Formula	Space group	Case	Functional	Elastic strain energy [meV atom⁻¹]	avg. in-plane stress (+ = tension) [GPa]
TaNO	I41md	-4.5% biaxial strain in the (001) plane, other dimensions held	DFT (r2SCAN)	114.6	-33.41